Crystal  Space group  Method  Electrons per atom (filled shells, O 2p)  Band centre from the valence band top (filled shells, O 2p) [eV]
W2CrKO8  P-3m1  r²SCAN+U  4.9  -2.89